1. PbSnSe2, neutral Se-on-Pb antisite in a sheet, 36-atom cell: HSEsol (remark: doubtful) ionization potential 6.09 eV
2. Ag2GeTe3 (Cmc2_1, No. 36), (110) facet, thickness t = 19.8 Å: HSE06 ionization potential 5.42 eV
3. CGe3Si4 (I-42m, No. 121), (100) facet, thickness t = 10.5 Å: PBEsol ionization potential 4.86 eV
4. ordered InP0.75As0.25 (R3m, No. 160), (11-20) facet, thickness t = 4.2 Å: r2SCAN+D4 ionization potential 5.54 eV
5. Br6CsSbSn (P312, No. 149), (11-20) facet, thickness t = 3.7 Å: HSE06 ionization potential 6.44 eV
6. cobaltic chloride (P-31m, No. 162), isolated sheet, number of layers: 4: LDA ionization potential 6.56 eV
7. PtSe8SnTi2 (C2/m, No. 12), isolated sheet, number of layers: 2: HSE06+D3 ionization potential 5.92 eV
8. AgS3ScSn (Cmcm, No. 63), (010) facet, thickness t = 20.5 Å: PBEsol ionization potential 5.10 eV
9. HfPt2S2Se4 (C2/m, No. 12), isolated sheet, 1-layer: HSE06+D3 ionization potential 6.00 eV
10. BIn2Sb3 (I-4m2, No. 119), (100) facet, thickness t = 8.5 Å: HSE06 ionization potential 4.27 eV
11. germanium disulphide (Fdd2, No. 43), (100) facet, thickness t = 9.2 Å: N12-SX ionization potential 6.12 eV
12. WSTe (Pm), sheet, 2 layers: sX-LDA ionization potential 5.30 eV